Simulation summary

Task: estimate the r²SCAN+rVV10 result for a Ta adatom on Rh(100) (remark: the adatom is metastable, as it's lower once it enters or rearranges the surface; the program warned about an electronic state).
Answer: place-exchange energy with a surface atom -0.721 eV

Q: What does RPBE give for a Hf adatom on Fe(100)?
A: The place-exchange energy with a surface atom is -0.708 eV.

Task: estimate the r²SCAN+rVV10 result for a single Fe adatom on Mo(211) (remark: the slab's magnetism may be an artefact).
Answer: place-exchange energy with a surface atom 0.728 eV

Q: What does r²SCAN+rVV10 give for a single Ge adatom on Ta(100)?
A: The place-exchange energy with a surface atom is 2.190 eV.

Task: estimate the r²SCAN+rVV10 result for a Ni adatom on Pt(100).
Answer: place-exchange energy with a surface atom 0.349 eV

Q: What does r²SCAN+rVV10 give for a single Co atom adsorbed on a pseudomorphic Rh bilayer on Cu(111) (remark: probably depends on the cell's size; the slab's magnetism may be an artefact; the added element's arrangement is assumed)?
A: The place-exchange energy with a surface atom is 0.010 eV.

Q: What does r²SCAN+rVV10 give for a Cu adatom on Au(100)?
A: The place-exchange energy with a surface atom is 0.050 eV.